First-principles data

Calculations on the magnesium–hydrogen complex (Mg_Al–H_i) in rhombohedral LaAlO3 in No. 167 (lowest-energy configuration for each charge state) with HSE (remark: rough, as the host's stress is far from linear; it may have changed its form; not checked against measurements) yield a formation energy at +1% strain under [100] uniaxial stress relative to the unstrained crystal, charge state -2, energetically most favourable orientation, Fermi level at the valence band maximum of -255 meV.